compound & symmetry & case & theory & mean distance to the nearest neighbour [Å] & height between the outermost atoms [Å] & mean spacing of the layers [Å] \\
\hline
SnHgSe2 & R3m & free-standing 2D crystal, 3-layer & r2SCAN+D3(BJ) & 2.675 & 20.96 & 7.946 \\